Formula; Case; Theory; Remark; Result
cleavage of the Si–N bond of the silicon nitride cluster model Si(NH2)F2-N(SiH3)2 by HF in aqueous solution; 3 additional explicit water molecules, 1 M etchant, associative mechanism; LC-ωPBE-D3(BJ)/SMD//B3LYP-D4; this method missed its lab check; "Gibbs energy of the third intermediate relative to the separated reactants (adduct, 25 °C) -60.5 kJ/mol; Gibbs energy of the fourth transition state relative to the separated reactants (Si-N breaks, 25 °C) -39.6 kJ/mol; Gibbs energy of the product complex relative to the separated reactants (25 °C) -68.4 kJ/mol"
the aqueous cleavage of the Si-O bond of Si(NH2)3-OSiH3 (a cluster model of silicon oxynitride) by HF; 3 further explicit waters, etchant at 1 mol/L, associative path; LC-ωPBE-D3(BJ)/SMD//B3LYP-D4; this method missed its lab check; "Gibbs energy of the third intermediate relative to the separated reactants (adduct, 25 °C) -66.0 kJ/mol; Gibbs energy of the fourth transition state relative to the separated reactants (Si-O breaks, 25 °C) 2.2 kJ/mol; Gibbs energy of the product complex relative to the separated reactants (25 °C) -70.7 kJ/mol"
the aqueous cleavage of the Ge-O bond of Ge(OH)F2-OGe(OH)3 (a cluster model of GeO2) by HF2⁻; 3 further explicit waters, etchant at 1 mol/L, associative path; r2SCAN-D4/SMD//B3LYP-D4; this method missed its lab check; "Gibbs energy of the third intermediate relative to the separated reactants (adduct, 25 °C) -63.2 kJ/mol; Gibbs energy of the fourth transition state relative to the separated reactants (Ge-O breaks, 25 °C) -39.5 kJ/mol; Gibbs energy of the product complex relative to the separated reactants (25 °C) -70.2 kJ/mol"
Si–N bond cleavage in the silicon oxynitride cluster model Si(OSiH3)2(NH2)-NHSiH3 by HF2⁻ in aqueous solution; 3 additional explicit water molecules, 1 M etchant, associative mechanism; ωB97M-V/SMD//B3LYP-D4; this method missed its lab check; "Gibbs energy of the third intermediate relative to the separated reactants (adduct, 25 °C) 1.6 kJ/mol; Gibbs energy of the fourth transition state relative to the separated reactants (H transfer, 25 °C) 13.5 kJ/mol; Gibbs energy of the fourth intermediate relative to the separated reactants (adduct, 25 °C) 12.9 kJ/mol; Gibbs energy of the fifth transition state relative to the separated reactants (Si-N breaks, 25 °C) 14.0 kJ/mol; Gibbs energy of the product complex relative to the separated reactants (25 °C) -52.4 kJ/mol"
Hf–O bond cleavage in Hf(OH)3-OHf(OH)3 (a cluster model of HfO2) by HF2⁻ in aqueous solution; no further explicit waters, etchant at 1 mol/L, a path on which the metal first binds the new group; ωB97M-V/C-PCM//B3LYP-D4; "this method missed its lab check; a structure keeps a stray imaginary mode; includes the metal's uptake of water; the metal may hold too few waters; with so few waters the separated reactants lie too high, so the etchant seems too reactive; forms with a further bridge, which can be much lower, were left out"; Gibbs energy of the third intermediate relative to the separated reactants (with the bond whole and a new group other than water on the metal, 25 °C) -150.6 kJ/mol
aqueous-phase indium–arsenic bond oxidation of In(OH)2(H2O)-AsH2 (a model cluster for InAs) with H2O2 as the oxidizing agent and H3O⁺ present; multi-step oxidation pathway, 3 extra explicit waters, 1 mol L⁻¹ pre-associated etchant; r2SCAN-D4/SMD//B3LYP-D4; "this method missed its lab check; includes the metal's uptake of water; the metal may hold too few waters"; "Gibbs energy of the third intermediate relative to the separated reactants (with the bond whole and a new group other than water on the metal after the oxidant has split, 25 °C) -323.3 kJ/mol; Gibbs energy of the product complex relative to the separated reactants (25 °C) -340.9 kJ/mol"
Si-O bond breaking by NH3(aq) in SiO2 modeled as a Si(OSiH3)3-OH cluster; 3 additional explicit water molecules, 1 M etchant, associative mechanism; PBE0-D3(BJ)/SMD//B3LYP-D4; this method missed its lab check; "Gibbs energy of the third intermediate relative to the separated reactants (adduct, 25 °C) 81.3 kJ/mol; Gibbs energy of the fourth transition state relative to the separated reactants (Si-O breaks, 25 °C) 88.8 kJ/mol"
cleavage of the Si–N bond of the silicon nitride cluster model Si(NH2)2F-NHSiH3 by H3PO4 in aqueous solution; 1 further explicit water, etchant at 1 mol/L, associative path; LC-ωPBE-D3(BJ)/SMD//B3LYP-D4; this method missed its lab check; "Gibbs energy of the third intermediate relative to the separated reactants (adduct, 25 °C) -75.2 kJ/mol; Gibbs energy of the fourth intermediate relative to the separated reactants (adduct, 25 °C) -84.5 kJ/mol; Gibbs energy of the fifth intermediate relative to the separated reactants (adduct, 25 °C) -107.3 kJ/mol; Gibbs energy of the sixth transition state relative to the separated reactants (Si-N breaks, 25 °C) -74.2 kJ/mol; Gibbs energy of the product complex relative to the separated reactants (25 °C) -101.9 kJ/mol"
H2SO4-promoted Si–N hydrolysis of the silicon nitride model cluster SiF3-N(SiH3)2 in water; reactants plus 3 explicit H2O, preformed etchant complex conc. 1 M, associative mechanism; r2SCAN-D4/SMD//B3LYP-D4; this method missed its lab check; "Gibbs energy of the third intermediate relative to the separated reactants (adduct, 25 °C) -3.7 kJ/mol; Gibbs energy of the fourth transition state relative to the separated reactants (Si-O breaks and 2 H transfers, 25 °C) 37.7 kJ/mol; Gibbs energy of the fourth intermediate relative to the separated reactants (adduct, 25 °C) 11.5 kJ/mol; Gibbs energy of the fifth transition state relative to the separated reactants (Si-N breaks, 25 °C) 19.5 kJ/mol; Gibbs energy of the product complex relative to the separated reactants (25 °C) -19.2 kJ/mol"
wet-etch reaction in which aqueous HF2⁻ cleaves the Si-N bond of SiH2(NH2)-NHSiH3 (a molecular model of polysilazane or H-rich nitride); 3 additional explicit water molecules, 1 M etchant, associative mechanism; PBE0-D3(BJ)/SMD//B3LYP-D4; this method missed its lab check; "Gibbs energy of the third intermediate relative to the separated reactants (adduct, 25 °C) -2.0 kJ/mol; Gibbs energy of the product complex relative to the separated reactants (25 °C) -40.8 kJ/mol"
the aqueous cleavage of the Si-O bond of SiF3-OAs(OH)2 (a cluster model of arsenic-doped oxide) by HF2⁻; 3 further explicit waters, etchant at 1 mol/L, associative path; r2SCAN-D4/SMD//B3LYP-D4; this method missed its lab check; "Gibbs energy of the third intermediate relative to the separated reactants (adduct, 25 °C) -29.8 kJ/mol; Gibbs energy of the fourth transition state relative to the separated reactants (Si-F forms and H transfer, 25 °C) -6.5 kJ/mol; Gibbs energy of the fourth intermediate relative to the separated reactants (adduct, 25 °C) -32.7 kJ/mol; Gibbs energy of the fifth intermediate relative to the separated reactants (adduct, 25 °C) -48.8 kJ/mol; Gibbs energy of the sixth transition state relative to the separated reactants (Si-O breaks, 25 °C) -28.0 kJ/mol; Gibbs energy of the product complex relative to the separated reactants (25 °C) -58.0 kJ/mol"
aqueous Si-O bond rupture in the Si(NHSiH3)2(OH)-OSiH3 cluster model of Si oxynitride with H3PO4 as the etching species; 3 additional explicit water molecules, 1 M etchant, associative mechanism; r2SCAN-D4/SMD//B3LYP-D4; this method missed its lab check; "Gibbs energy of the third intermediate relative to the separated reactants (adduct, 25 °C) 16.6 kJ/mol; Gibbs energy of the fourth transition state relative to the separated reactants (2 H transfers, 25 °C) 19.1 kJ/mol; Gibbs energy of the fourth intermediate relative to the separated reactants (adduct, 25 °C) 7.0 kJ/mol; Gibbs energy of the fifth transition state relative to the separated reactants (Si-O breaks and H transfer, 25 °C) 57.2 kJ/mol; Gibbs energy of the product complex relative to the separated reactants (25 °C) 20.8 kJ/mol"
H3PO4-mediated Si–O bond hydrolysis in Si(OH)2F–OSiH3 (SiO2 cluster model) in water; 3 additional explicit water molecules, 1 M etchant, associative mechanism; ωB97M-V/SMD//B3LYP-D4; "this method missed its lab check; a structure keeps a stray imaginary mode"; Gibbs energy of the third intermediate relative to the separated reactants (adduct, 25 °C) 46.0 kJ/mol
aqueous Si-O bond rupture in the Si(NH2)2(OH)-OSiH3 cluster model of Si oxynitride with H3PO4 as the etching species; 3 additional explicit water molecules, 1 M etchant, associative mechanism; PBE0-D3(BJ)/SMD//B3LYP-D4; this method missed its lab check; "Gibbs energy of the third intermediate relative to the separated reactants (adduct, 25 °C) -49.4 kJ/mol; Gibbs energy of the fourth intermediate relative to the separated reactants (adduct, 25 °C) -8.3 kJ/mol; Gibbs energy of the fifth transition state relative to the separated reactants (Si-O breaks, 25 °C) 13.0 kJ/mol; Gibbs energy of the product complex relative to the separated reactants (25 °C) -5.5 kJ/mol"
cleavage of the Si-N bond in Si(NH2)2F-NHSiH3 (a Si3N4 model cluster) by aqueous F⁻; 2 additional explicit water molecules, 1 M etchant, associative mechanism; LC-ωPBE-D3(BJ)/SMD//B3LYP-D4; this method missed its lab check; "Gibbs energy of the third intermediate relative to the separated reactants (adduct, 25 °C) 21.9 kJ/mol; Gibbs energy of the fourth intermediate relative to the separated reactants (adduct, 25 °C) 56.8 kJ/mol; Gibbs energy of the fifth transition state relative to the separated reactants (Si-N breaks and H transfer, 25 °C) 62.2 kJ/mol; Gibbs energy of the product complex relative to the separated reactants (25 °C) -14.6 kJ/mol"
ethylenediamine-mediated aqueous Si–N bond hydrolysis in the Si(NH2)3-NHSiH3 cluster model of SiN_x; 3 additional explicit water molecules, 1 M etchant, associative mechanism; PBE0-D3(BJ)/SMD//B3LYP-D4; this method missed its lab check; "Gibbs energy of the third intermediate relative to the separated reactants (adduct, 25 °C) -4.9 kJ/mol; Gibbs energy of the fourth transition state relative to the separated reactants (H transfer, 25 °C) 53.2 kJ/mol; Gibbs energy of the fourth intermediate relative to the separated reactants (adduct, 25 °C) 47.0 kJ/mol; Gibbs energy of the fifth intermediate relative to the separated reactants (adduct, 25 °C) 24.5 kJ/mol; Gibbs energy of the sixth transition state relative to the separated reactants (Si-N breaks, 25 °C) 36.1 kJ/mol; Gibbs energy of the product complex relative to the separated reactants (25 °C) -18.2 kJ/mol"